Relaxed structures from a DFT study of Si on Hf's site near the interface of monoclinic HfO2(001) on amorphous SiO2

They can include metastable forms and reference structures, such as a clean host or a free molecule. Learned potentials proposed many of the starting structures, and made any amorphous part.

A periodic cell (Hf49O178Si40, charge +2), relaxed in r2SCAN:
267
Lattice="11.4649 0 0 0.1224 11.5557 0 0 0 26.6217" pbc="T T T"
O 10.525 1.796 0.099
O 0.508 4 0.076
O 1.019 6.531 0.068
O 8.084 8.735 0.087
O 6.284 4.105 0.292
O 0.78 9.153 0.435
O 2.804 2.229 0.522
O 9.665 5.359 0.492
O 7.512 0.281 0.577
O 5.571 6.872 0.67
Hf 5.745 11.404 0.738
Si 4.049 6.376 0.759
Hf 9.975 9.065 1.099
Hf 0.807 2.22 1.222
Hf 7.837 4.489 1.286
Hf 9.153 0.806 1.421
Hf 4.81 3.17 1.354
Hf 2.342 10.174 1.429
O 3.77 4.997 1.584
Hf 0.147 5.529 1.607
O 3.18 7.53 1.681
Hf 6.825 7.996 1.668
O 1.202 0.285 1.779
O 8.394 2.689 1.843
O 3.906 8.789 1.765
O 10.643 7.364 1.982
O 6.171 9.856 1.995
O 5.544 1.475 2.357
O 10.185 10.65 2.405
O 7.752 6.202 2.455
O 0.926 3.728 2.554
O 8.612 8.66 2.732
O 3.941 11.028 2.675
O 10.856 1.687 2.76
O 6.344 4.021 2.819
O 1.543 6.167 2.953
O 3.569 2.9 3.146
O 10.251 5.064 3.182
O 1.42 9.64 3.201
O 8.164 0.537 3.277
O 5.83 7.583 3.41
Hf 7.168 2.291 3.716
Hf 9.457 6.935 3.717
Hf 4.91 9.434 3.712
Hf 0.378 11.538 3.699
Hf 2.587 4.601 3.758
Hf 3.993 1.096 4.004
Hf 8.662 10.299 4.142
Hf 10.852 3.335 4.173
Hf 6.298 5.699 4.165
Hf 1.647 7.846 4.194
O 1.971 0.775 4.381
O 8.874 2.995 4.54
O 4.312 5.364 4.463
O 6.667 9.991 4.524
O 11.168 7.509 4.611
O 3.585 8.287 4.924
O 5.873 1.318 5.025
O 10.572 10.53 5.035
O 1.317 3.637 5.104
O 8.208 5.923 5.1
O 11.187 1.448 5.337
O 4.384 10.751 5.317
O 6.611 3.788 5.384
O 8.929 8.388 5.378
O 2.072 6.073 5.46
O 3.599 2.089 5.859
O 10.502 4.391 5.944
O 1.327 8.931 5.928
O 8.289 11.31 5.928
O 5.943 6.635 5.997
Hf 1.61 1.738 6.311
Hf 6.27 10.967 6.338
Hf 8.478 4.054 6.375
Hf 3.936 6.337 6.386
Hf 10.8 8.611 6.401
Hf 9.909 0.427 6.745
Hf 5.324 2.758 6.732
Hf 3.093 9.656 6.689
Hf 0.758 5.061 6.838
Hf 7.679 7.349 6.808
O 2.137 11.437 7.012
O 6.729 9.139 7.12
O 8.992 2.247 7.153
O 4.39 4.551 7.152
O 11.316 6.858 7.262
O 10.873 10.272 7.647
O 6.21 1.055 7.658
O 1.65 3.344 7.712
O 4.006 7.978 7.66
O 8.567 5.657 7.763
O 4.763 10.525 7.912
O 0.11 1.277 7.955
O 7.016 3.621 7.999
O 9.337 8.19 8.039
O 2.454 5.911 8.059
O 8.817 0.079 8.521
O 4.258 2.426 8.519
O 2.021 9.299 8.48
O 11.143 4.697 8.63
O 6.631 7.023 8.659
Hf 7.907 1.875 8.933
Hf 5.647 8.814 8.946
Hf 1.091 11.099 8.896
Hf 3.319 4.21 9.008
Hf 10.214 6.512 9.105
Hf 4.688 0.601 9.3
Hf 0.152 2.882 9.402
Hf 9.362 9.829 9.389
Hf 7.087 5.208 9.463
Hf 2.468 7.561 9.463
O 2.696 0.258 9.662
O 7.371 9.521 9.736
O 9.633 2.422 9.885
O 5.088 4.872 9.874
O 0.519 7.087 9.938
O 11.254 10.13 10.203
O 6.58 0.842 10.256
O 2.019 3.175 10.309
O 4.407 7.735 10.348
O 8.961 5.367 10.395
O 7.327 3.292 10.546
O 5.119 10.237 10.507
O 0.455 0.989 10.554
O 2.827 5.6 10.655
O 9.678 7.922 10.727
O 4.305 1.627 11.068
O 2.096 8.842 11.101
O 8.956 10.955 11.139
O 11.247 3.856 11.271
O 6.705 6.122 11.507
Hf 2.301 1.217 11.552
Hf 9.206 3.616 11.618
Hf 7.043 10.463 11.62
Hf 4.695 5.907 11.655
Hf 0.102 8.248 11.733
Hf 6.119 2.194 11.814
Hf 10.743 11.541 11.85
Hf 3.844 9.469 11.902
Hf 1.545 4.593 12.061
O 3.012 11.14 12.343
Hf 8.39 7.034 12.416
O 7.515 8.767 12.386
O 4.999 3.86 12.5
O 1.456 6.88 12.587
O 10.985 9.833 12.71
O 9.629 1.659 12.802
O 7.204 0.666 12.883
O 2.534 2.892 12.863
O 4.008 7.695 12.977
O 7.598 3.07 13.061
O 9.337 4.946 13.093
O 5.441 10.512 13.085
O 0.693 0.662 13.15
O 10.465 7.076 13.179
O 3.276 5.389 13.291
O 4.771 1.596 13.612
Si 3.991 3.106 13.57
Si 2.714 6.888 13.604
Si 8.241 1.701 13.665
O 0.457 4.784 13.668
Si 10.57 5.589 13.953
Si 5.025 0.045 14.258
O 1.597 9.834 14.263
O 8.042 6.93 14.375
Si 0.831 11.302 14.48
O 10.781 11.034 15.047
O 3.89 3.53 15.078
O 2.313 7.42 15.075
O 3.915 11.032 15.088
O 8.201 1.67 15.283
O 6.139 0.239 15.395
O 10.38 5.397 15.544
Si 1.598 8.807 15.538
O 8.943 9.12 15.541
O 1.521 0.428 15.724
Si 8.197 7.68 15.784
O 11.508 8.636 15.919
Si 10.338 9.777 15.991
Si 6.89 1.378 16.251
Si 2.895 11.129 16.325
O 5.995 2.729 16.442
O 6.737 7.892 16.417
Si 4.611 3.586 16.514
O 2.415 9.61 16.698
O 4.809 5.157 16.817
O 8.992 6.902 16.993
Si 10.222 5.861 17.084
O 3.526 2.976 17.534
O 10.241 10.322 17.491
O 3.425 0.325 17.583
O 0.109 6.596 17.583
O 4.535 7.723 17.64
O 7.215 0.777 17.712
Si 6.038 8.344 17.785
Si 4.17 6.162 17.924
O 6.267 9.931 17.885
O 2.586 5.976 18.044
O 10.004 4.668 18.202
Si 3.081 1.694 18.391
O 1.506 1.692 18.722
Si 1.194 6.359 18.747
Si 7.032 11.083 18.728
Si 10.066 10.566 19.063
O 6.601 7.726 19.194
O 4.879 5.722 19.313
O 8.469 10.653 19.366
O 10.74 0.353 19.464
O 1.377 7.7 19.617
O 3.983 1.74 19.715
Si 10.711 4.364 19.661
O 0.655 5.166 19.699
Si 0.38 1.452 19.865
O 10.766 9.356 19.898
O 5.984 11.415 19.912
O 11.014 2.822 20.001
Si 6.089 6.469 20.066
O 7.327 5.469 20.297
Si 0.75 8.901 20.464
O 1.835 10.117 20.453
Si 4.827 0.799 20.707
O 9.778 4.869 20.89
O 1.174 0.982 21.23
Si 8.313 5.041 21.497
O 5.471 6.855 21.536
O 5.806 1.742 21.573
Si 2.212 11.227 21.584
O 3.812 11.544 21.573
O 5.16 4.228 22.05
O 0.572 8.45 22.026
O 7.719 3.649 22.141
Si 6.228 3.048 22.385
Si 5.055 5.74 22.625
O 8.325 6.245 22.622
O 1.762 10.565 23.036
O 3.611 5.928 23.29
Si 0.793 9.289 23.378
O 6.08 2.565 23.941
O 6.082 5.831 23.884
Si 7.447 6.662 23.919
O 10.826 9.759 23.971
O 7.124 8.215 24.206
O 10.165 0.667 24.331
O 11.32 2.955 24.402
O 1.801 4.696 24.495
O 3.55 1.525 24.572
O 1.345 8.305 24.582
O 8.326 10.416 24.554
Si 3.289 5.234 24.711
O 10.765 5.45 24.71
Si 9.869 10.733 24.812
Si 4.844 2.482 24.938
Si 0.39 4.317 25.088
Si 11.129 1.585 25.193
O 4.207 3.961 25.155
O 8.255 6.187 25.247
Si 7.335 9.383 25.311
O 1.151 1.022 25.654
Si 9.773 6.196 25.72
O 6.002 10.093 25.843
Si 2.781 1.08 25.929
O 3.482 6.324 25.879
O 10.424 7.738 25.893
Si 0.665 7.912 25.991
O 5.24 1.798 26.381
O 10.083 10.69 26.433
O 3.43 11.241 26.586

A periodic cell (Hf49O178Si40, charge +2), relaxed in r2SCAN:
267
Lattice="11.4649 0 0 0.1224 11.5557 0 0 0 26.6217" pbc="T T T"
O 10.559 1.78 0.123
O 0.573 4.097 0.086
O 1.362 6.746 0.089
O 8.04 8.682 0.085
O 3.398 11.105 0.074
O 6.163 4.195 0.265
O 2.786 2.145 0.462
O 9.653 5.311 0.491
Si 3.867 6.288 0.518
O 0.672 9.244 0.47
O 7.47 0.164 0.682
O 2.553 7.394 0.723
O 5.234 7.073 0.766
Hf 5.68 11.363 0.76
Hf 9.923 9.09 1.132
Hf 0.818 2.192 1.255
Hf 4.753 3.151 1.334
Hf 7.755 4.482 1.25
Hf 9.112 0.814 1.442
O 3.649 4.975 1.458
Hf 0.094 5.515 1.695
Hf 6.737 7.945 1.679
Hf 2.341 10.07 1.657
O 1.191 0.29 1.825
O 8.31 2.683 1.787
O 10.606 7.352 1.944
O 5.885 9.712 1.939
O 5.492 1.464 2.357
O 7.707 6.175 2.414
O 10.101 10.675 2.412
O 0.891 3.732 2.572
O 3.218 8.548 2.709
O 8.551 8.671 2.731
O 3.882 11.037 2.733
O 10.801 1.723 2.755
O 6.285 4.016 2.793
O 1.559 6.214 2.902
O 3.523 2.918 3.121
O 10.268 5.095 3.202
O 8.153 0.583 3.314
O 1.111 9.735 3.276
O 5.871 7.584 3.489
Hf 0.191 0.027 3.724
Hf 7.123 2.306 3.722
Hf 9.456 6.989 3.741
Hf 2.563 4.637 3.763
Hf 4.801 9.374 3.785
Hf 3.954 1.106 4.022
Hf 10.835 3.329 4.207
Hf 6.282 5.686 4.189
Hf 1.773 7.936 4.161
Hf 8.615 10.32 4.167
O 1.926 0.814 4.406
O 4.292 5.387 4.447
O 8.841 3.046 4.507
O 11.188 7.565 4.548
O 6.634 10.049 4.489
O 5.84 1.335 5.029
O 1.307 3.669 5.113
O 8.211 5.943 5.092
O 10.516 10.586 5.074
O 3.66 8.247 5.211
O 4.337 10.761 5.343
O 11.15 1.499 5.362
O 6.59 3.795 5.378
O 2.062 6.101 5.439
O 8.928 8.404 5.373
O 3.576 2.108 5.865
O 1.346 8.991 5.907
O 10.484 4.398 5.958
O 5.945 6.579 6.049
O 8.25 11.314 5.96
Hf 1.594 1.746 6.33
Hf 6.242 10.969 6.335
Hf 8.461 4.067 6.377
Hf 3.916 6.373 6.419
Hf 10.834 8.629 6.364
Hf 5.303 2.766 6.743
Hf 9.887 0.429 6.76
Hf 0.76 5.08 6.831
Hf 7.679 7.357 6.817
Hf 3.094 9.657 6.779
O 2.136 11.461 7.045
O 8.957 2.252 7.136
O 4.362 4.545 7.149
O 6.688 9.126 7.103
O 11.312 6.875 7.24
O 6.191 1.056 7.663
O 1.638 3.354 7.72
O 10.871 10.275 7.657
O 8.565 5.658 7.767
O 3.993 7.952 7.798
O 4.761 10.521 7.94
O 0.089 1.29 7.963
O 6.998 3.632 8
O 9.335 8.199 8.03
O 2.433 5.915 8.058
O 8.821 0.094 8.539
O 4.246 2.427 8.53
O 1.988 9.299 8.511
O 11.143 4.717 8.629
O 6.658 7.039 8.688
Hf 7.898 1.885 8.933
Hf 1.078 11.119 8.908
Hf 3.317 4.216 9.008
Hf 5.656 8.812 8.977
Hf 10.219 6.528 9.097
Hf 4.688 0.604 9.313
Hf 0.15 2.901 9.402
Hf 9.376 9.829 9.387
Hf 7.087 5.213 9.471
Hf 2.49 7.559 9.494
O 2.695 0.254 9.678
O 7.384 9.546 9.726
O 9.627 2.45 9.869
O 5.085 4.887 9.876
O 0.523 7.098 9.935
O 11.261 10.135 10.218
O 6.584 0.847 10.261
O 2.021 3.184 10.313
O 8.964 5.392 10.411
O 4.435 7.739 10.413
O 7.327 3.299 10.549
O 5.128 10.24 10.525
O 0.451 1 10.559
O 2.83 5.613 10.658
O 9.685 7.937 10.72
O 4.309 1.632 11.075
O 2.114 8.842 11.122
O 8.967 10.953 11.148
O 11.249 3.868 11.271
O 6.71 6.105 11.52
Hf 2.303 1.213 11.556
Hf 9.211 3.621 11.617
Hf 7.057 10.461 11.622
Hf 4.703 5.915 11.669
Hf 0.116 8.25 11.734
Hf 6.126 2.194 11.82
Hf 3.863 9.465 11.931
Hf 10.751 11.535 11.858
Hf 1.553 4.594 12.062
Hf 8.411 7.024 12.386
O 7.512 8.749 12.363
O 3.032 11.145 12.356
O 5.004 3.855 12.509
O 1.468 6.88 12.595
O 10.996 9.828 12.723
O 9.639 1.663 12.796
O 7.215 0.665 12.887
O 2.537 2.889 12.862
O 4.014 7.697 13.018
O 0.709 0.664 13.149
O 7.605 3.068 13.065
O 9.35 4.932 13.104
O 5.464 10.503 13.098
O 10.484 7.063 13.157
O 3.281 5.386 13.303
O 4.778 1.586 13.612
Si 3.994 3.094 13.568
Si 2.717 6.884 13.623
Si 8.254 1.7 13.663
O 0.47 4.776 13.671
Si 10.584 5.585 13.951
Si 5.038 0.039 14.261
O 1.608 9.836 14.274
O 8.098 6.926 14.353
Si 0.851 11.309 14.482
O 10.797 11.057 15.046
O 3.882 3.494 15.082
O 2.301 7.416 15.094
O 3.935 11.007 15.09
O 8.225 1.661 15.281
O 6.147 0.245 15.402
O 10.411 5.408 15.549
Si 1.599 8.812 15.55
O 8.944 9.146 15.513
O 1.547 0.434 15.722
Si 8.24 7.685 15.755
O 11.505 8.656 15.929
Si 10.338 9.799 15.979
Si 6.91 1.381 16.247
Si 2.916 11.128 16.325
O 6.032 2.745 16.425
O 6.767 7.83 16.379
Si 4.641 3.593 16.493
O 4.82 5.177 16.744
O 2.42 9.615 16.709
O 9.062 6.956 16.98
Si 10.275 5.896 17.081
O 10.218 10.348 17.478
O 3.466 0.336 17.567
O 3.591 2.999 17.556
O 0.184 6.603 17.57
O 7.225 0.778 17.713
O 4.601 7.717 17.673
Si 6.125 8.295 17.768
Si 4.232 6.149 17.905
O 6.401 9.873 17.851
O 2.653 5.983 18.081
O 10.036 4.726 18.223
Si 3.135 1.703 18.383
O 1.557 1.714 18.695
Si 7.073 11.063 18.711
Si 1.25 6.376 18.752
Si 10.095 10.594 19.053
O 4.997 5.635 19.24
O 6.722 7.64 19.15
O 10.794 0.369 19.439
O 8.506 10.699 19.397
O 1.417 7.722 19.621
O 4.031 1.726 19.715
Si 10.759 4.393 19.666
O 0.703 5.191 19.708
Si 0.426 1.479 19.83
O 10.803 9.378 19.873
O 5.955 11.32 19.85
O 11.052 2.841 19.96
Si 6.2 6.377 20.006
O 7.417 5.361 20.285
Si 0.784 8.931 20.448
O 1.867 10.148 20.445
Si 4.876 0.755 20.676
O 9.858 4.86 20.937
O 1.222 1.028 21.2
O 5.951 1.641 21.492
Si 8.378 4.974 21.521
O 5.559 6.759 21.467
O 3.726 -0.001 21.578
Si 2.243 11.269 21.565
O 5.31 4.101 21.98
O 0.585 8.499 22.017
O 7.833 3.564 22.184
Si 6.345 2.916 22.368
Si 5.121 5.615 22.514
O 8.328 6.193 22.633
O 3.606 5.701 23.025
O 1.742 10.64 23.015
Si 0.791 9.362 23.353
O 6.061 5.768 23.84
O 6.125 2.351 23.895
Si 7.418 6.616 23.908
O 10.816 9.759 23.99
O 7.067 8.157 24.22
O 10.105 0.658 24.353
O 11.336 2.887 24.449
O 1.754 4.652 24.371
Si 3.302 5.007 24.447
O 8.29 10.35 24.521
O 3.605 1.211 24.604
O 1.387 8.418 24.575
O 10.786 5.411 24.724
Si 9.814 10.717 24.809
Si 4.856 2.253 24.866
O 4.14 3.693 24.853
Si 0.403 4.264 25.08
Si 11.134 1.507 25.218
O 8.252 6.16 25.24
Si 7.291 9.344 25.311
O 1.136 0.875 25.618
O 3.674 6.057 25.581
Si 9.768 6.135 25.719
O 5.977 10.097 25.824
O 10.523 7.63 25.924
Si 2.754 0.902 25.954
Si 0.673 8.094 25.966
O 5.269 1.763 26.382
O 10.003 10.675 26.426

A periodic cell (Hf49O178Si40, charge -1, net moment 1 μB), relaxed in r2SCAN:
267
Lattice="11.4649 0 0 0.1224 11.5557 0 0 0 26.6217" pbc="T T T"
O 0.518 3.975 0.022
O 10.48 1.777 0.081
O 7.9 8.955 0.143
O 3.374 11.152 0.054
O 6.07 4.222 0.243
O 2.93 7.968 0.388
O 2.764 2.193 0.478
O 9.65 5.244 0.534
Si 3.839 6.519 0.496
O 0.732 9.162 0.511
O 7.425 0.252 0.626
O 5.343 7.014 0.7
Hf 5.655 11.358 0.704
Hf 9.923 8.961 0.955
Hf 0.766 2.209 1.205
Hf 7.685 4.622 1.196
Hf 4.698 3.248 1.321
Hf 9.075 0.828 1.407
O 3.578 5.189 1.475
Hf 0.103 5.556 1.57
Hf 6.829 7.861 1.648
Hf 2.362 10.031 1.623
O 1.167 0.28 1.775
O 8.264 2.751 1.778
O 5.828 9.694 1.847
O 10.599 7.334 1.996
O 5.447 1.524 2.331
O 10.07 10.706 2.392
O 0.9 3.764 2.52
O 7.713 6.107 2.633
O 10.784 1.765 2.725
O 8.575 8.654 2.725
O 3.884 11.06 2.715
O 6.199 4.064 2.779
O 3.2 8.546 2.777
O 1.54 6.294 2.886
O 3.501 2.983 3.119
O 8.109 0.604 3.286
O 10.301 5.122 3.261
O 1.125 9.759 3.281
O 5.861 7.585 3.5
Hf 0.171 0.026 3.64
Hf 7.119 2.357 3.63
Hf 2.546 4.714 3.69
Hf 9.474 6.977 3.722
Hf 4.834 9.37 3.71
Hf 3.952 1.141 3.953
Hf 10.831 3.374 4.14
Hf 8.648 10.321 4.072
Hf 6.281 5.707 4.196
Hf 1.764 7.962 4.157
O 1.914 0.853 4.364
O 6.654 10.072 4.444
O 8.83 3.07 4.505
O 4.268 5.426 4.467
O 11.191 7.599 4.582
O 5.831 1.36 4.995
O 1.293 3.701 5.08
O 10.519 10.584 5.053
O 8.217 5.958 5.187
O 3.666 8.255 5.237
O 11.136 1.5 5.339
O 4.346 10.763 5.317
O 6.58 3.812 5.372
O 2.037 6.124 5.441
O 8.918 8.426 5.387
O 3.571 2.119 5.847
O 1.347 9.021 5.932
O 8.26 11.337 5.922
O 10.485 4.387 5.979
O 5.94 6.605 6.085
Hf 1.584 1.765 6.257
Hf 8.462 4.088 6.342
Hf 10.83 8.651 6.335
Hf 6.26 10.992 6.258
Hf 3.911 6.397 6.385
Hf 9.884 0.443 6.697
Hf 5.297 2.774 6.686
Hf 3.112 9.681 6.735
Hf 0.752 5.091 6.785
Hf 7.692 7.37 6.795
O 2.133 11.487 7.028
O 8.957 2.261 7.132
O 4.353 4.553 7.141
O 6.69 9.15 7.095
O 11.297 6.884 7.245
O 6.196 1.08 7.637
O 10.866 10.309 7.65
O 1.637 3.379 7.699
O 8.572 5.672 7.809
O 3.993 7.979 7.808
O 4.768 10.55 7.923
O 0.087 1.317 7.951
O 7 3.656 7.991
O 9.339 8.22 8.044
O 2.434 5.944 8.052
O 8.81 0.107 8.522
O 4.248 2.44 8.518
O 1.998 9.328 8.511
O 11.149 4.735 8.641
O 6.66 7.06 8.707
Hf 7.9 1.9 8.889
Hf 5.66 8.832 8.934
Hf 1.078 11.139 8.862
Hf 3.314 4.229 8.961
Hf 10.224 6.541 9.074
Hf 4.699 0.62 9.266
Hf 9.378 9.863 9.349
Hf 0.154 2.912 9.362
Hf 7.099 5.226 9.436
Hf 2.492 7.582 9.452
O 2.701 0.266 9.665
O 7.392 9.555 9.727
O 9.627 2.463 9.87
O 5.089 4.906 9.862
O 0.525 7.13 9.928
O 6.584 0.854 10.241
O 11.258 10.147 10.208
O 2.017 3.189 10.298
O 8.957 5.41 10.44
O 4.426 7.751 10.412
O 7.326 3.312 10.535
O 5.13 10.248 10.509
O 0.455 1.01 10.55
O 2.822 5.615 10.641
O 9.687 7.936 10.743
O 4.313 1.637 11.063
O 2.106 8.864 11.118
O 8.964 10.973 11.141
O 11.25 3.881 11.269
Hf 2.315 1.216 11.517
O 6.708 6.128 11.541
Hf 9.213 3.643 11.593
Hf 4.706 5.935 11.626
Hf 7.059 10.462 11.596
Hf 0.117 8.267 11.715
Hf 6.129 2.203 11.784
Hf 10.751 11.545 11.831
Hf 3.853 9.476 11.9
Hf 1.556 4.597 12.024
Hf 8.424 7.034 12.368
O 7.534 8.764 12.376
O 3.029 11.16 12.362
O 5.005 3.851 12.497
O 1.468 6.897 12.58
O 10.995 9.848 12.725
O 9.636 1.659 12.804
O 2.533 2.89 12.842
O 7.201 0.674 12.877
O 7.601 3.079 13.049
O 4.01 7.732 13.019
O 9.366 4.923 13.124
O 5.462 10.497 13.087
O 0.682 0.656 13.164
O 10.495 7.067 13.171
O 3.295 5.401 13.275
Si 3.991 3.089 13.538
O 4.769 1.582 13.607
Si 8.242 1.711 13.642
Si 2.723 6.891 13.595
O 0.499 4.79 13.668
Si 10.606 5.585 13.95
Si 5.027 0.035 14.237
O 1.598 9.815 14.272
O 8.116 6.942 14.367
Si 0.826 11.281 14.474
O 3.867 3.486 15.057
O 2.312 7.393 15.085
O 3.932 11.002 15.086
O 10.797 11.015 15.107
O 8.195 1.676 15.269
O 6.133 0.234 15.392
Si 1.605 8.782 15.537
O 10.448 5.399 15.561
O 8.947 9.131 15.628
O 1.534 0.411 15.714
Si 8.241 7.656 15.785
O 11.516 8.6 15.926
Si 10.368 9.756 16.046
Si 6.889 1.371 16.233
Si 2.903 11.109 16.309
O 5.989 2.722 16.442
O 6.766 7.801 16.411
Si 4.593 3.569 16.482
O 4.759 5.154 16.744
O 2.422 9.591 16.696
O 9.043 6.888 17.004
Si 10.281 5.856 17.099
O 3.527 2.966 17.527
O 3.434 0.308 17.569
O 0.163 6.592 17.617
O 10.338 10.26 17.569
O 7.23 0.758 17.693
O 4.582 7.701 17.67
Si 6.104 8.285 17.785
Si 4.209 6.135 17.916
O 6.376 9.868 17.857
O 2.632 5.985 18.134
O 10.052 4.681 18.243
Si 3.107 1.675 18.386
O 1.539 1.684 18.743
Si 7.076 11.053 18.707
Si 1.226 6.379 18.807
Si 10.123 10.556 19.13
O 5.007 5.614 19.222
O 6.677 7.657 19.182
O 8.513 10.667 19.373
O 10.778 0.363 19.5
O 4.039 1.716 19.688
Si 10.739 4.38 19.718
O 1.385 7.727 19.664
O 0.679 5.19 19.758
Si 0.425 1.459 19.903
O 5.979 11.338 19.857
O 11.062 2.833 20.025
Si 6.161 6.386 20.04
O 10.8 9.38 20.03
O 7.397 5.402 20.318
O 1.874 10.136 20.5
Si 0.8 8.911 20.573
Si 4.882 0.769 20.68
O 9.812 4.863 20.958
O 1.231 1.001 21.258
O 5.936 1.689 21.472
O 5.456 6.778 21.455
O 3.743 0.003 21.574
Si 8.337 5.007 21.579
Si 2.261 11.241 21.639
O 5.257 4.144 21.965
O 0.708 8.44 22.125
O 7.782 3.585 22.193
Si 6.287 2.963 22.382
Si 5.029 5.648 22.536
O 8.249 6.21 22.68
O 3.511 5.73 23.024
O 1.823 10.593 23.078
Si 0.905 9.284 23.503
O 5.957 5.811 23.845
O 6.05 2.394 23.887
Si 7.361 6.572 24.017
O 10.912 9.722 24.015
O 10.147 0.609 24.296
O 1.633 4.671 24.314
O 7.075 8.124 24.328
O 11.225 2.917 24.387
Si 3.17 5.045 24.458
O 8.352 10.314 24.457
O 3.544 1.263 24.588
O 10.62 5.414 24.731
O 1.576 8.397 24.685
O 4.055 3.744 24.806
Si 9.875 10.668 24.804
Si 4.784 2.311 24.875
Si 0.274 4.308 25.056
Si 11.08 1.544 25.184
O 8.117 5.895 25.274
Si 7.275 9.428 25.305
O 1.106 0.976 25.628
O 3.519 6.081 25.602
O 5.945 10.262 25.652
Si 9.643 6.166 25.785
Si 2.725 0.958 25.968
O 10.011 7.708 25.956
Si 1.445 7.969 26.257
O 5.198 1.819 26.372
O 10.037 10.694 26.415
O 0.873 6.518 26.589
